Simulation summary

Crystal	Symmetry	System	Theory	Remark	Direct nonradiative multiphonon hole capture cross section at T = 150 K, initial charge state 0 [cm²]	Direct nonradiative multiphonon hole capture cross section at T = 450 K, initial charge state 0 [cm²]	Hole capture coefficient Cp at 300 K by direct multiphonon capture, initial charge state 0 [cm³/s]	Ea of the hole-capture cross-section σp(T) around 300 K (initial charge state q = 0) [eV]
InGaZnO4	P2/m	Mg on Zn's site next to interstitial F, with its cations ordered, net spin 2 μB at charge +1 and 1 μB at charge 0, in a metastable form at charge 0	HSE06 + one-dimensional multiphonon theory	the same atoms are lower as another defect; the spin is unsure; the carrier changes its orbital on the way; from an extrapolated curve; other routes probably dominate; such values missed their lab check badly, and real capture can be far faster	3.3e-19	6.6e-18	2.1e-11	0.07